DFT results

With optB88-vdW//r2SCAN+rVV10, we obtain for the reaction HfCp(NMe2)3 → C11H22HfN3* + H* (by C-H scission; HfCp(NMe2)3 = (cyclopentadienyl)tris(dimethylamido)hafnium) at a full inhibitor layer of butanethiol (bound by BuSH → C4H9S* + ½ H2; 6.1 per nm²) on pristine Cu(111) (surface cell area 1.48 nm²) (remark: not checked against measurements; a surface atom is drawn up, over an unknown barrier; from a constrained structure, not a true saddle) a transition-state energy referenced to the reactants at infinite separation of 3.43 eV, a reaction barrier from the adsorbed state of 4.15 eV and a shift of the transition-state energy by the inhibitor, inhibited less uninhibited surface, each at its best site of 3.96 eV.
With r2SCAN on r2SCAN+rVV10 geometries, we obtain for the reaction Si-CH3 + HBr → Si-Br + CH4 of one molecule with one Si-CH3 bond in a-SiCN:H (39 at.% H, Si$_{36}$N$_{22}$C$_{28}$H$_{54}$) (at one 1.87 Å Si–C linkage selected for a low-energy final state, target Si bonded to 2 N and 2 C, leaving C to 3 H and 1 Si, with Si–C–X angles of 110°, 111° and 113°) (remark: barely checked against measurements; the glass is a bond-switching model; probably about 0.2 eV too low, to judge by coupled cluster on molecules) a ΔE‡ (relative to the separated gas molecule and glass) of 1.15 eV and a transition-state energy above the molecule's lowest state beside the bond of 0.51 eV.
With optB88-vdW//r2SCAN+rVV10, we obtain for the reaction HfCp(NMe2)3 → C11H22HfN3* + H* (by C-H scission; HfCp(NMe2)3 = (cyclopentadienyl)tris(dimethylamido)hafnium) at a full inhibitor layer of benzenethiol (bound by PhSH → C6H5* + S* + ½ H2; 2.0 per nm²), less one molecule per cell, on pristine W(110) (surface cell area 1.48 nm²) (remark: not checked against measurements) a transition-state energy referenced to the reactants at infinite separation of -0.84 eV, a reaction barrier from the adsorbed state of 0.51 eV, a shift of the transition-state energy by the inhibitor, inhibited less uninhibited surface, each at its best site of 1.68 eV and a reaction energy to the adsorbed products, relative to the separated reactants of -1.65 eV.
With r2SCAN+rVV10, we obtain for the reaction [C6H6N]* + MoOCl4 → Cl* + [C6H6N]MoOCl3 at a full inhibitor layer of aniline (bound by aniline → C6H6N* + ½ H2; 4.5 per nm²) on bare TiN(100) slab (surface cell area 1.78 nm²) (remark: not checked against measurements; an unconfirmed saddle; other bonds change too) a transition-state energy referenced to the reactants at infinite separation of -1.06 eV.
With HSE06-D3(BJ)//r2SCAN+rVV10, we obtain for the reaction O-H* + Ru(EtCp)2 → O-Ru(EtCp)* + EtCpH (Ru(EtCp)2 = bis(ethylcyclopentadienyl)ruthenium) at a full inhibitor layer of (diethylamino)trimethylsilane (bound by SiMe3(NEt2) + H* → SiC3H9* + C4H11N; 0.7 per nm²) on methylated a-SiO$_{2}$ slab modeling SiOCH, bearing 2.8 Si-CH$_{3}$ groups and 1.4 OH groups per nm² (surface cell area 1.45 nm²) (remark: not checked against measurements; one patch of a glass that a learned potential made; the slab may have a lower form) a transition-state energy referenced to the reactants at infinite separation of 1.91 eV, a reaction barrier from the adsorbed state of 2.82 eV, a shift of the transition-state energy by the inhibitor, inhibited less uninhibited surface, each at its best site of 0.67 eV, a reaction energy to the adsorbed products, relative to the separated reactants of 1.13 eV and a reaction energy from the separated reactants to the separated products of 2.37 eV.
Calculations on the reaction [C6H5N]H* + Hf(NMe2)4 → [C6H5N]Hf(NMe2)3* + HNMe2 (Hf(NMe2)4 = tetrakis(dimethylamido)hafnium) at a full inhibitor layer of aniline (bound by aniline + OH* → C6H6N* + H2O; 4.2 per nm²) on amorphous HfO2 with 6.7 OH per nm² (1.19 nm² cell) with HSE06-D3(BJ)//r2SCAN+rVV10 (remark: not checked against measurements; a higher saddle may lie on the way; an unconfirmed saddle; one patch of a glass that a learned potential made) yield a transition-state energy referenced to the reactants at infinite separation of 1.14 eV and a reaction barrier from the adsorbed state of 1.94 eV.
With PBE0-D3(BJ) on r2SCAN+rVV10 geometries, we obtain for the reaction Al-N + H2 → Al-H + H-N of one molecule with one Al-N bond in AlN (amorphous) (for one 1.9 Å bond chosen as representative, with 4 N around the Al under attack and 4 Al around the leaving N, at 112°, 116° and 121° to the bond) (remark: barely checked against measurements; a learned potential made the glass; probably about 0.2 eV too low, to judge by coupled cluster on molecules; the search is unsure in glasses with a metal; the attacked bond doesn't fully break) a ΔE‡ (relative to the separated gas molecule and glass) of 2.19 eV and a transition-state energy above the molecule's lowest state beside the bond of 1.21 eV.
Calculations on the reaction [C4H10O3Si]H* + MoO2Cl2 → [C4H10O3Si]MoO2Cl* + HCl at a full inhibitor layer of butyltrihydroxysilane (bound by Si(nBu)(OH)3 + OH* → SiC4H11O3* + H2O; 3.6 per nm²) on amorphous Al$_{2}$O$_{3}$ with 7.2 OH/nm² (surface cell area 1.11 nm²) with optB88-vdW//r2SCAN+rVV10 (remark: not checked against measurements; an unconfirmed saddle; one patch of a glass that a learned potential made; the slab has a lower form) yield a transition-state energy referenced to the reactants at infinite separation of 0.11 eV and a reaction barrier from the adsorbed state of 0.82 eV.
With ωB97M-V//r2SCAN+rVV10, we obtain for the reaction Mo(CO)6 → MoC6O6(NH2)* (in which the surface's Si-N bond parts, with what it took from the surface in brackets) at a full inhibitor layer of hexafluoroacetylacetone (enol) (bound by Hhfac + NH2* → C5HO2F6* + NH3; 1.7 per nm²) on amorphous Si$_{3}$N$_{4}$ with surface densities of 4.3 NH$_{2}$ and 4.3 NH per nm² (surface cell area 1.16 nm²) (remark: not checked against measurements; its edge-sharing tetrahedra may be unusually reactive; one patch of a glass that a learned potential made; the slab has a lower form) a transition-state energy referenced to the reactants at infinite separation of 1.44 eV, a reaction barrier from the adsorbed state of 1.93 eV, a shift of the transition-state energy by the inhibitor, inhibited less uninhibited surface, each at its best site of 0.27 eV and a reaction energy to the adsorbed products, relative to the separated reactants of 0.07 eV.
With optB88-vdW//r2SCAN+rVV10, we obtain for the reaction CoCp(CO)2 → Co(C5H5)(CO)* + CO* (CoCp(CO)2 = dicarbonyl(cyclopentadienyl)cobalt) at a full inhibitor layer of bis(dimethylamino)dimethylsilane (bound by SiMe2(NMe2)2 → SiC6H17N2* + ½ H2; 1.9 per nm²) on pristine Ru(0001) (surface cell area 1.57 nm²) (remark: not checked against measurements; the inhibitors move aside, over an unknown barrier; the top may be a constrained point on the way into the layer) a transition-state energy referenced to the reactants at infinite separation of -0.34 eV.
With r2SCAN on r2SCAN+rVV10 geometries, we obtain for the reaction Si-CH3 + H2 → Si-H + CH4 of one molecule with one Si-CH3 bond in porous organosilicate glass (SiCOH) with two methyl groups to three Si (modelled as Si27C18O45H54) (at one 1.83 Å bond picked as typical, with the attacked Si bonded to 3 O and 1 C, and the leaving C to 3 H and 1 Si at angles of 110°, 110° and 112° to the bond) (remark: barely checked against measurements; the glass is a bond-switching model; other bonds change too; probably about 0.2 eV too low, to judge by coupled cluster on molecules) a ΔE‡ (relative to the separated gas molecule and glass) of 3.02 eV and a transition-state energy above the molecule's lowest state beside the bond of 3.04 eV.
With rev-vdW-DF2//r2SCAN+rVV10, we obtain for the reaction Ru(tmm)(CO)3 → C7H5O3Ru* + H* (by C-H scission; Ru(tmm)(CO)3 = tricarbonyl(trimethylenemethane)ruthenium) at a full inhibitor layer of acetylacetone (enol) (bound by Hacac → C5H7O2* + ½ H2; 3.3 per nm²) on pristine Mo(110) (surface cell area 1.54 nm²) (remark: not checked against measurements) a transition-state energy referenced to the reactants at infinite separation of 2.74 eV, a reaction barrier from the adsorbed state of 3.18 eV, a shift of the transition-state energy by the inhibitor, inhibited less uninhibited surface, each at its best site of 7.34 eV and a reaction energy to the adsorbed products, relative to the separated reactants of 1.91 eV.